Simulation summary

monoclinic Ca₇N₉NbSi₂ [P2₁/m] / DFT-r2SCAN / elastic modulus c11 192 GPa / elastic modulus c12 55.5 GPa / elastic modulus c13 82.7 GPa / elastic modulus c22 217 GPa / elastic modulus c23 47.0 GPa / elastic modulus c33 204 GPa
monoclinic O₆Se₂SrZn [P2₁/c] / DFT-r2SCAN / elastic modulus c11 46.2 GPa / elastic modulus c12 19.5 GPa / elastic modulus c13 15.0 GPa / elastic modulus c22 50.7 GPa / elastic modulus c23 31.7 GPa / elastic modulus c33 76.6 GPa
tetragonal La₈SbSn₅ [I4̄] / DFT-r2SCAN / elastic modulus c11 96.1 GPa / elastic modulus c12 27.8 GPa / elastic modulus c13 26.9 GPa / elastic modulus c33 94.7 GPa / elastic modulus c44 22.8 GPa / elastic modulus c66 23.6 GPa
monoclinic Ga₂Ni₄Y₃ [C2/m] / DFT-r2SCAN / elastic modulus c44 60.9 GPa / elastic modulus c55 27.7 GPa / elastic modulus c66 29.5 GPa / elastic modulus c15 -8.8 GPa / elastic modulus c25 2.9 GPa / elastic modulus c35 10.8 GPa
orthorhombic LaPdPtY [Amm2] / DFT-r2SCAN / elastic modulus c11 120 GPa / elastic modulus c12 75.0 GPa / elastic modulus c13 83.5 GPa / elastic modulus c22 112 GPa / elastic modulus c23 61.2 GPa / elastic modulus c33 131 GPa
tetragonal MgMoZr₂ [P4/mmm] / DFT-r2SCAN / elastic modulus c11 182 GPa / elastic modulus c12 77.0 GPa / elastic modulus c13 63.8 GPa / elastic modulus c33 81.3 GPa / elastic modulus c44 16.4 GPa / elastic modulus c66 42.6 GPa
tetragonal As₂CuLa₂O₂Zn [P4̄m2] / DFT-r2SCAN / elastic modulus c11 154 GPa / elastic modulus c12 49.2 GPa / elastic modulus c13 57.0 GPa / elastic modulus c33 84.5 GPa / elastic modulus c44 40.4 GPa / elastic modulus c66 49.9 GPa
monoclinic Cs₂S₁₀Sb₂Sn₃ [P2₁/c] / r²SCAN+rVV10 / elastic modulus c46 -0.6 GPa
triclinic C₁₈H₁₀F₂N₂O₄ [P1̄] / r²SCAN+rVV10 / elastic modulus c45 2.7 GPa / elastic modulus c46 -1.7 GPa / elastic modulus c56 -1.5 GPa
monoclinic Co₃P₂Sr [C2/m] / DFT-r2SCAN / elastic modulus c11 203 GPa / elastic modulus c12 39.8 GPa / elastic modulus c13 55.7 GPa / elastic modulus c22 216 GPa / elastic modulus c23 62.1 GPa / elastic modulus c33 117 GPa
orthorhombic CaCuSScTe₂ [Cmcm] / DFT-r2SCAN / elastic modulus c44 28.5 GPa / elastic modulus c55 24.7 GPa / elastic modulus c66 38.5 GPa
hexagonal GaMnS₇Y₃ [P6₃] / DFT-r2SCAN / elastic modulus c11 111 GPa / elastic modulus c12 33.8 GPa / elastic modulus c13 42.2 GPa / elastic modulus c33 101 GPa / elastic modulus c44 41.9 GPa
rhombohedral Ir₂NiSn₄ [R3̄m] / DFT-r2SCAN / elastic modulus c11 185 GPa / elastic modulus c12 116 GPa / elastic modulus c13 98.2 GPa / elastic modulus c33 215 GPa / elastic modulus c44 73.5 GPa / elastic modulus c14 8.1 GPa
monoclinic Bi₂Mg₈Sn [C2/m] / DFT-r2SCAN / elastic modulus c46 -1.5 GPa
LaNiP2 [I-4m2] / DFT-r2SCAN / elastic modulus c11 192 GPa / elastic modulus c12 87.6 GPa / elastic modulus c13 68.3 GPa / elastic modulus c33 185 GPa / elastic modulus c44 79.4 GPa / elastic modulus c66 87.1 GPa
CaPd2F11 [I4/mcm] / DFT-r2SCAN / elastic modulus c11 102 GPa / elastic modulus c12 57.3 GPa / elastic modulus c13 36.1 GPa / elastic modulus c33 80.4 GPa / elastic modulus c44 21.8 GPa / elastic modulus c66 39.3 GPa
tetragonal Au₃BaGa [I4mm] / DFT-r2SCAN / elastic modulus c11 100 GPa / elastic modulus c12 39.6 GPa / elastic modulus c13 65.3 GPa / elastic modulus c33 99.0 GPa / elastic modulus c44 16.8 GPa / elastic modulus c66 5.1 GPa
GaSe2 [P1] / r²SCAN+rVV10 / elastic modulus c44 29.4 GPa / elastic modulus c55 20.7 GPa / elastic modulus c66 16.4 GPa / elastic modulus c14 -5.6 GPa / elastic modulus c15 -4.2 GPa / elastic modulus c16 -2.6 GPa
RuP3O9 [P-1] / DFT-r2SCAN / elastic modulus c45 1.6 GPa / elastic modulus c46 -2.2 GPa / elastic modulus c56 -7.3 GPa
triclinic C₇H₉NO₄S [P1̄] / r²SCAN+rVV10 / elastic modulus c24 -6.4 GPa / elastic modulus c25 0.5 GPa / elastic modulus c26 -4.6 GPa / elastic modulus c34 -11.6 GPa / elastic modulus c35 -0.9 GPa / elastic modulus c36 -0.2 GPa
monoclinic Mn₂O₆Zr [C2/m] / r²SCAN+U / elastic modulus c44 112 GPa / elastic modulus c55 127 GPa / elastic modulus c66 58.6 GPa / elastic modulus c15 3.0 GPa / elastic modulus c25 20.3 GPa / elastic modulus c35 -39.9 GPa
rhombohedral As₃La₈NP₃ [R3̄m] / r²SCAN+rVV10 / elastic modulus c11 123 GPa / elastic modulus c12 39.6 GPa / elastic modulus c13 53.2 GPa / elastic modulus c33 111 GPa / elastic modulus c44 54.8 GPa / elastic modulus c14 -18.9 GPa
orthorhombic AlTaZn [Imma] / DFT-r2SCAN / elastic modulus c11 353 GPa / elastic modulus c12 89.1 GPa / elastic modulus c13 86.7 GPa / elastic modulus c22 332 GPa / elastic modulus c23 66.5 GPa / elastic modulus c33 350 GPa
hexagonal GaHf₃Sb₂Ti₃ [P6̄2m] / DFT-r2SCAN / elastic modulus c11 224 GPa / elastic modulus c12 85.0 GPa / elastic modulus c13 90.8 GPa / elastic modulus c33 180 GPa / elastic modulus c44 83.7 GPa
monoclinic Mg₂RhSi₂ [C2/m] / DFT-r2SCAN / elastic modulus c44 30.8 GPa / elastic modulus c55 65.9 GPa / elastic modulus c66 48.5 GPa / elastic modulus c15 5.2 GPa / elastic modulus c25 15.6 GPa / elastic modulus c35 -0.9 GPa
monoclinic C₁₀H₈N₆O₄Tl₂ [P2₁/c] / r²SCAN+rVV10 / elastic modulus c44 11.2 GPa / elastic modulus c55 14.0 GPa / elastic modulus c66 10.5 GPa / elastic modulus c15 -6.2 GPa / elastic modulus c25 -4.3 GPa / elastic modulus c35 -14.4 GPa
orthorhombic B₄HfNi₂ [Immm] / DFT-r2SCAN / elastic modulus c44 119 GPa / elastic modulus c55 113 GPa / elastic modulus c66 147 GPa
La2CoCrO6 [R-3] / r²SCAN+U / elastic modulus c15 4.0 GPa
monoclinic C₃Lu₂Mo₂ [C2/m] / DFT-r2SCAN / elastic modulus c46 9.9 GPa
tetragonal Ca₅In₄Pd [P4/mmm] / DFT-r2SCAN / elastic modulus c11 58.4 GPa / elastic modulus c12 30.7 GPa / elastic modulus c13 36.0 GPa / elastic modulus c33 52.0 GPa / elastic modulus c44 29.0 GPa / elastic modulus c66 38.0 GPa
trigonal Al₂O₈Si₂Sr [P3̄c1] / DFT-r2SCAN / elastic modulus c11 180 GPa / elastic modulus c12 77.4 GPa / elastic modulus c13 55.4 GPa / elastic modulus c33 142 GPa / elastic modulus c44 34.0 GPa / elastic modulus c14 2.5 GPa
trigonal O₆PdSrTe [P312] / DFT-r2SCAN / elastic modulus c11 221 GPa / elastic modulus c12 107 GPa / elastic modulus c13 61.7 GPa / elastic modulus c33 116 GPa / elastic modulus c44 44.0 GPa / elastic modulus c15 -14.0 GPa